LDA on PBEsol geometries gives randomly placed Al atoms on Ru sites in Ru (P63/mmc) (6.2 per 100 lattice sites) a density of states at the Fermi level of 0.81 states/(eV atom). PBEsol + non-self-consistent spin-orbit coupling on rescaled r2SCAN geometries gives an unsupported Ø 1.09 nm nanowire with [110] axial orientation, made of Ta (Im$\bar{3}$m) (24 atoms per unit cell) (remark: functionals differ widely on its moments) a density of states at the Fermi level of 1.13 states/(eV atom). RPBE on rescaled r2SCAN geometries predicts that a free-standing 0.72 nm thick (110) film of Al3Sc (Pm-3m) (5 atomic layers, both faces Al-terminated, with 4.2 H atoms/nm² adsorbed in an ordered layer on the top face) has a density of states at the Fermi level (per atom of the conductor) of 0.507 states/(eV atom). DFT-r2SCAN predicts that a freestanding 0.81-nm-thick (111)-oriented thin film of RhSi (P2$_1$3) (12-atomic-layer slab, asymmetrically terminated, top ending in Rh and truncated 0.81 Å above the next Si layer) has a density of states at the Fermi level of 0.636 states/(eV atom). RPBE on rescaled r2SCAN geometries predicts that a free-standing 1.1 nm thick (111) film of Rh (Fm-3m) (5 atomic layers, with 8 O atoms/nm² adsorbed in an ordered layer on the top face) (remark: functionals differ widely on its moments) has a density of states at the Fermi level (per atom of the conductor) of 1.40 states/(eV atom). LDA on PBEsol geometries gives a random distribution of tungsten vacancies in WC (P$\bar{6}$m2) (6% of W sites, equivalent to 2.9 per 100 total lattice sites) a density of states at the Fermi level of 0.25 states/(eV atom). DFT-r2SCAN predicts that an unsupported Ø 1.53 nm nanowire with [110] axial orientation, made of IrAl (Pm$\bar{3}$m) (wire stoichiometry Al$_{29}$Ir$_{29}$, 58 atoms in the 1D unit cell) (remark: magnetic here, unlike the bulk, perhaps spuriously; functionals differ widely on its moments; its moments gain little, and may vanish with more k-points) has a density of states at the Fermi level of 0.474 states/(eV atom). DFT-PBEsol gives randomly distributed C interstitials in NiAl (Pm$\bar{3}$m) (c = 2.8/100 per lattice site, initialized at the position found in a DFT site search) (remark: the interstitials may not be on their most stable site; many interstitials left their starting site) a density of states at the Fermi level of 0.36 states/(eV atom).